Task: estimate the RPBE result for orthorhombic NpSn2 (100) [Cmmm].
Answer: RPBE-calculated hydrogen adsorption energy ΔE_H* 0.09 eV, energy of adsorption of CO (GGA-RPBE) -0.85 eV and RPBE adsorption energy of H relative to that of CO 0.94 eV

Q: What does RPBE give for the (113) surface of La2Ni2GaGe3 [Amm2]?
A: The RPBE-calculated hydrogen adsorption energy ΔE_H* is -0.24 eV.

Q: What does RPBE give for tetragonal SmNi2Ge2 (103) [I4/mmm]?
A: The RPBE-calculated hydrogen adsorption energy ΔE_H* is 0.08 eV, the RPBE-calculated nitrogen adsorption energy ΔE_N* is 0.23 eV and the RPBE adsorption energy of H relative to that of N is -0.14 eV.

Task: estimate the RPBE result for beta-ZrSb2 (101).
Answer: RPBE-calculated hydrogen adsorption energy ΔE_H* -0.49 eV, energy of adsorption of CH3 (GGA-RPBE) 0.40 eV and RPBE adsorption energy of H relative to that of CH3 -0.89 eV